Computed values

PET-OMat-S (machine-learned potential) run on CoNiAl3 (P3m1) finished: mean atomic volume = 13.7 Å³/atom
MS-PBEl run on W2Si (I4/mcm), neutral Si vacancy, 24-atom cell finished: electronic density of states near the Fermi level (within about 0.4 eV) = 0.621 states/eV per atom
r²SCAN run on HgBi2 (P-3m1), (10-10) surface, 7.8 Å film finished: electron work function = 4.23 eV
BEEF-vdW run on (010)-oriented Ta5Co surface (Cmmm), 19.9 Å thick film (remark: doubtful: it includes the strain energy of another functional's geometry) finished: γ_surf = 2.66 J/m²
N12 run on MgCd2ZnO4 (P2/m), neutral cadmium-on-zinc antisite, 32-atom cell, chemical potentials of the pure elements (remark: doubtful: it includes the strain energy of another functional's geometry) finished: ΔE_f = 0.91 eV
DFT-LDA run on (11-20)-oriented Ti2WMoC4 surface (R3m), 4.6 Å thick film finished: electronic density of states near the Fermi level (within about 0.2 eV) = 0.509 states/eV per atom
r2SCAN-L run on Ta7NbC8 (P2/m), neutral tantalum monovacancy (site 3 of 5), 32-atom simulation cell finished: electronic density of states near the Fermi level (within about 0.4 eV) = 0.296 states/eV per atom
r²SCAN run on (010)-oriented PdNiTe surface (Pnma), 9.4 Å thick film finished: electronic density of states near the Fermi level (within about 0.2 eV) = 0.590 states/eV per atom
PET-OMat-S (machine-learned potential) run on (101)-oriented Zr4CoPd surface (P4/mcc), 8.2 Å thick film finished: γ_surf = 1.57 J/m²
r2SCAN+rVV10 run on CoPt3 (Pm-3m), gold substitutional on platinum, 1/24 substitution (remark: doubtful) finished: total magnetic moment per cell = 23.48 μ_B
r²SCAN run on Ti5Pt3 (P-4m2) finished: length of lattice vector a = 4.960 Å, lattice parameter c = 5.064 Å
HSE run on Hf4PdCu (Cmmm), neutral palladium-on-copper antisite, 36-atom cell, chemical potentials of the pure elements (remark: doubtful: it includes the strain energy of another functional's geometry) finished: ΔE_f = -1.26 eV
HSE run on (001)-oriented Ir2In5 surface (C2/c), 7.6 Å thick film finished: electronic density of states near the Fermi level (within about 0.2 eV) = 0.355 states/eV per atom
r2SCAN+SOC run on LaPtAs (P63/mmc), neutral platinum monovacancy, 24-atom simulation cell finished: electronic density of states near the Fermi level (within about 0.4 eV) = 0.297 states/eV per atom
HSE run on Sc2WRh9 (P4/mmm), molybdenum substitutional on tungsten, 1/4 substitution finished: substitution energy = 0.26 eV
DFT-LDA run on (001)-oriented V4AgTe8 surface (F-43m), 10.9 Å thick film finished: net magnetization = 0.45 μB per atom
GGA-PBEsol run on Pt2Cu3 (C2/m), cobalt substitutional on platinum, 1/12 substitution finished: electronic density of states near the Fermi level (within about 0.4 eV) = 0.657 states/eV per atom, spin polarization ratio near the Fermi energy = -18.01 %, total magnetic moment per cell = 2.341 μ_B, max. atomic spin moment m_s = 1.786 μ_B
WC run on NaAlSi (P4/nmm), neutral Al-on-Si antisite, 24-atom cell, from the pure elements (remark: doubtful: it includes the strain energy of another functional's geometry) finished: ΔE_f = 0.73 eV
HSE run on (001)-oriented Zr3NbN3 surface (Cmcm), 11.5 Å thick film finished: electron work function = 2.95 eV
PBEsol+U run on Na2CdTiO4 (I-4), N substituting for O, 1 in 16 finished: total magnetic moment per cell = 1 μ_B, max. atomic spin moment m_s = 0.841 μ_B
HSE run on L12 ZrPt3 (Pm-3m), (111) surface, 4.6 Å film finished: electron work function = 5.10 eV
HSE12 run on Hg2Zn2STe3 (Cm) finished: CBM effective mass = 0.08 m0
HSE03 run on Nb2Mo4IrAl (Pm), neutral niobium monovacancy (site 1 of 2), 32-atom simulation cell finished: electronic density of states near the Fermi level (within about 0.4 eV) = 0.771 states/eV per atom
HSE run on (001)-oriented orthorhombic yttrium nickelate perovskite surface, 7.7 Å thick film finished: theoretical E_gap = 1.06 eV
GGA-PBEsol run on FrVTe2 (C2/c) finished: formation energy = -0.51 eV/atom
EV93 run on ZrF4 (Ccce), sheet, 3 layers finished: conduction band minimum below the vacuum level = 3.55 eV
optB88-vdW run on (010)-oriented SrO3 surface (Aea2), 12.9 Å thick film finished: conduction band minimum below the vacuum level = 1.97 eV
r²SCAN run on LaTi2Ga4, thin (100)-oriented layer, ~14 Å thick, indexed on the ordered crystal's axes, outermost Ga replaced by Al finished: electronic density of states near the Fermi level (within about 0.2 eV) = 1.003 states/eV per atom
PET-OMAD-S (machine-learned potential) run on Pd6InSb (I4/mmm) finished: formation energy = -0.31 eV/atom
GGA-PBEsol run on Tl3PO4 (thallium(I) orthophosphate) (P63), lead substitutional on thallium, 5.56% Pb doping finished: theoretical largest E_g near the Fermi energy = 2.317 eV, theoretical energy of the lowest unoccupied state relative to the highest occupied state = 0.000 eV
HSE12s run on (0001)-oriented TiPt2Al4 surface (R-3m), 13.8 Å thick film finished: electron work function = 4.20 eV
HSE run on (110)-oriented NbV5W4 surface (P4/mmm), 8.6 Å thick film finished: electronic density of states near the Fermi level (within about 0.2 eV) = 0.675 states/eV per atom